{"formula": "the reaction SiCl3CH3* → SiCl2CH3* + Cl* on Si-terminated TaSi2(10-12)", "xc": "rev-vdW-DF2", "Si-Cl distance in the transition state (breaking bond) [Å]": 2.28, "magnitude of the transition state's imaginary frequency (rigid slab) [cm-1]": 56, "net Bader charge on the adsorbate in the transition state [e]": -0.29, "zero-point correction to the forward barrier [eV]": -0.03}
{"formula": "non-crystalline HfO2 with 6.7 F atoms per square nanometre", "case": "reaction HfBr2* + 2 F* → Hf vacancy + HfF2Br2(g) at a top Hf atom (originally bonded to 5 F and 1 O), A = 1.19 nm² per surface cell", "xc": "ωB97M-V//r2SCAN+rVV10", "remark": "not checked against measurements; a state may be metastable; one patch of a glass that a learned potential made; the surface is metastable, as it has a lower form", "desorption energy of the etch product [eV]": 4.53}
{"formula": "the gas-phase dissociative ionization e⁻ + Ni(CO)(PH3) → Ni(CO)⁺ + PH3 + 2 e⁻", "xc": "B2GP-PLYP-D3(BJ)//ωB97X-D3(BJ)", "remark": "not checked against measurements; the double hybrid and the other functionals disagree", "thermochemical threshold energy at 0 K [eV]": 10.36}
{"formula": "vapor-phase elimination of atomic Br from SnBrI3 to give SnI3", "xc": "r2SCAN-D4//ωB97X-D3(BJ)", "remark": "not checked against measurements", "bond dissociation energy at 0 K [eV]": 2.80}
{"formula": "bare α-quartz SiO2(0001), closed by siloxane bridges", "case": "etch step (*O)4Si + H2O(g) → (*O)3Si(OH) + *OH (H2O breaking the Si-O back bond), 1.44 nm² slab model", "xc": "transition-state theory on r2SCAN+rVV10", "remark": "this method missed its lab check on barriers; a higher saddle may lie on the way", "log10 of the rate of crossing the barrier in s⁻¹ (from the gas at 1 Torr, per free site, 25 °C)": -36.1, "log10 of the rate of crossing the barrier in s⁻¹ (from the gas at 1 Torr, per free site, 250 °C)": -20.0, "log10 of the rate of crossing the barrier in s⁻¹ (from the gas at 1 Torr, per free site, 600 °C)": -11.4, "log10 of the rate constant of crossing the barrier in s⁻¹ (from the adsorbed state, 25 °C)": -30.7, "log10 of the rate constant of crossing the barrier in s⁻¹ (from the adsorbed state, 250 °C)": -13.6}
{"formula": "the aqueous cleavage of the In-P bond of In(OH)2(H2O)-PH2 (a cluster model of InP) by water (helped by NH3)", "case": "3 further explicit waters, etchant at 1 mol/L, hydrolysis", "xc": "ωB97M-V/C-PCM//B3LYP-D4", "remark": "this method missed its lab check; in ωB97M-V/SMD it lies below a neighboring minimum, so is no barrier from that side; includes the metal's uptake of water; the metal may hold too few waters", "Gibbs energy of the second transition state relative to the separated reactants (In-P breaks, 25 °C) [kJ/mol]": 12.5}
{"formula": "amorphous Ga2O3", "case": "Ga atom (neighbours O at 1.82, 1.91 and 1.92 Å; nearest metal Ga at 2.84 Å; 2.06 Å from the defect) with the most spin in its sphere at interstitial H (charge 0; as a hydroxyl; nearest metals Ga at 2.1 Å, Ga at 2.4 Å, Ga at 2.6 Å, Ga at 2.9 Å and Ga at 3.4 Å)", "xc": "HSE06 on r2SCAN geometries", "remark": "not checked against measurements; a learned potential made the glass; this method's Ga and In couplings were 30 to 70% too small in two measured radicals; the isotropic part lacks core polarization; this form is never the stable one in HSE06", "isotropic ⁶⁹Ga hyperfine coupling [MHz]": 2907, "principal ⁶⁹Ga hyperfine value (smallest in size) [MHz]": 2818, "principal ⁶⁹Ga hyperfine value (middle in size) [MHz]": 2825, "principal ⁶⁹Ga hyperfine value (largest in size) [MHz]": 3077}
{"formula": "the reaction PH3* → PH2* + H* on Ru/Si-terminated CsCl-type RuSi(110)", "xc": "RPBE//rev-vdW-DF2", "remark": "not checked against measurements", "reaction energy (each species adsorbed separately) [eV]": -0.03}